Simulation summary

According to LAK on r2SCAN geometries, an O atom (bonded to 2 In and 2 Zn; 3.57 Å from the defect) at an O vacancy holding one H (charge +1; as H on metal; the missing O was bonded to 3 In and 1 Zn; nearest metals Zn at 1.8 Å, In at 2.1 Å, In at 2.4 Å, In at 2.5 Å and Ga at 3.6 Å) in non-crystalline InGaZnO4 (remark: such values missed their lab check; a learned potential made the glass) has a C_Q(¹⁷O) of 3.04 MHz.